Calculated properties

Crystal  Space group  Case  Functional  Result
alpha-PbO2-type O2Ti  -  under biaxial strain of -0.75% in the (100) plane  Buckingham (force field)  total energy per atom referenced to zero strain 0.923 meV atom⁻¹; direction-averaged in-plane stress σ_ip (positive for tension) -1.998 GPa
cubic double perovskite Ba2MgO6W  -  under uniaxial strain of -1.5% in the [001] direction  PBE  total energy per atom referenced to zero strain 1.565 meV atom⁻¹; axial stress under uniaxial loading (tensile positive) -2.344 GPa
O8Ti3Zr  Cm, No. 8  +3% biaxial strain in (010), no Poisson relaxation  rigid-ion Morse (force field)  total energy per atom referenced to zero strain 27.82 meV atom⁻¹; direction-averaged in-plane stress σ_ip (positive for tension) 11.22 GPa
N7Sc5Y2  R-3m, No. 166  under biaxial strain of -0.75% in the (0001) plane  PET-OMAD-S (machine-learned potential)  total energy per atom referenced to zero strain 1.893 meV atom⁻¹; direction-averaged in-plane stress σ_ip (positive for tension) -3.414 GPa
Co3Fe3Ni4  P4mm, No. 99  under uniaxial strain of +1% in the [001] direction  MEAM (force field)  total energy per atom referenced to zero strain 0.766 meV atom⁻¹; axial stress under uniaxial loading (tensile positive) 2.176 GPa
příbramite (CuSbSe2)  Pnma, No. 62  under biaxial strain of +1.2% in the (010) plane  PBE  total energy per atom referenced to zero strain 1.447 meV atom⁻¹; direction-averaged in-plane stress σ_ip (positive for tension) 0.808 GPa
Ge2PbSi  P3m1, No. 156  under biaxial strain of +1.5% in the (0001) plane  PET-MAD-S 1.6 (machine-learned potential)  total energy per atom referenced to zero strain 4.183 meV atom⁻¹; direction-averaged in-plane stress σ_ip (positive for tension) 1.663 GPa
CdHgS2  P-4m2  -0.75% biaxial strain in the (001) plane  MACE-MPA-0 (machine-learned potential)  total energy per atom referenced to zero strain 0.352 meV atom⁻¹; direction-averaged in-plane stress σ_ip (positive for tension) -0.282 GPa
Co3Fe4Ni  Im-3m, No. 229  under uniaxial strain of -3% in the [001] direction  MACE-MPA-0 (machine-learned potential)  total energy per atom referenced to zero strain 4.493 meV atom⁻¹; axial stress under uniaxial loading (tensile positive) -4.231 GPa
GeLi8O6  P63cm, No. 185  under uniaxial strain of +0.5% in the [1-100] direction  PET-OMat-S (machine-learned potential)  total energy per atom referenced to zero strain 0.088 meV atom⁻¹; axial stress under uniaxial loading (tensile positive) 0.589 GPa
alpha-MoO3  Pnma  -1% uniaxial strain along [100]  LDA  total energy per atom referenced to zero strain 0.177 meV atom⁻¹; axial stress under uniaxial loading (tensile positive) -0.472 GPa
C2Nb3W  Cm, No. 8  under uniaxial strain of +0.5% in the [001] direction  PET-OMat-S (machine-learned potential)  total energy per atom referenced to zero strain 0.312 meV atom⁻¹; axial stress under uniaxial loading (tensile positive) 1.476 GPa
MgTe  Fm-3m  -1% uniaxial strain along [111]  PBE+D3(BJ)  total energy per atom referenced to zero strain 0.639 meV atom⁻¹; axial stress under uniaxial loading (tensile positive) -0.798 GPa
Bi2Hf4KNaO12  Pmm2, No. 25  +1% biaxial strain in (100), no Poisson relaxation  SevenNet-l3i5 (machine-learned potential)  total energy per atom referenced to zero strain 2.705 meV atom⁻¹; direction-averaged in-plane stress σ_ip (positive for tension) 2.953 GPa
C2CaK2O6  R-3m, No. 166  -3% biaxial strain in (10-10), no Poisson relaxation  MACE-MPA-0 (machine-learned potential)  total energy per atom referenced to zero strain 9.097 meV atom⁻¹; direction-averaged in-plane stress σ_ip (positive for tension) -3.568 GPa
K4O6SbTa  P3, No. 143  under uniaxial strain of -1.5% in the [0001] direction  PBE  total energy per atom referenced to zero strain 1.420 meV atom⁻¹; axial stress under uniaxial loading (tensile positive) -1.731 GPa
rutile F2Zn  -  under uniaxial strain of +1.6% in the [100] direction  MACE-MPA-0+D3(BJ) (machine-learned potential)  total energy per atom referenced to zero strain 0.573 meV atom⁻¹; axial stress under uniaxial loading (tensile positive) 0.958 GPa
tetragonal O3SnSr  -  under biaxial strain of -1.5% in the (100) plane  r²SCAN  total energy per atom referenced to zero strain 6.548 meV atom⁻¹; direction-averaged in-plane stress σ_ip (positive for tension) -5.079 GPa
H4Li2Pd  I4/mmm, No. 139  +3% biaxial strain in (001), no Poisson relaxation  MACE-MPA-0 (machine-learned potential)  total energy per atom referenced to zero strain 4.695 meV atom⁻¹; direction-averaged in-plane stress σ_ip (positive for tension) 2.438 GPa
CdSe2Zn  P3m1, No. 156  [1-100], [0001] shear strain component = +3%  CHGNet 0.3.0 (machine-learned potential)  total energy per atom referenced to zero strain 0.055 meV atom⁻¹; σ_shear 0.070 GPa
RbAuC2N2  R-3  -1.6% biaxial strain in the (0001) plane  PET-OMat-S (machine-learned potential)  total energy per atom referenced to zero strain 0.326 meV atom⁻¹; direction-averaged in-plane stress σ_ip (positive for tension) -0.125 GPa
trigonal F6Li2Zr  -  +1% biaxial strain in (0001), no Poisson relaxation  SCAN  total energy per atom referenced to zero strain -0.011 meV atom⁻¹; direction-averaged in-plane stress σ_ip (positive for tension) 1.278 GPa
MgS4SeZn4  R3m, No. 160  under biaxial strain of -0.75% in the (10-10) plane  MACE-MPA-0 (machine-learned potential)  total energy per atom referenced to zero strain 0.842 meV atom⁻¹; direction-averaged in-plane stress σ_ip (positive for tension) -0.841 GPa
Fe4GeSi3  R3, No. 146  under biaxial strain of -1% in the (0001) plane  PBEsol  total energy per atom referenced to zero strain 3.478 meV atom⁻¹; direction-averaged in-plane stress σ_ip (positive for tension) -4.827 GPa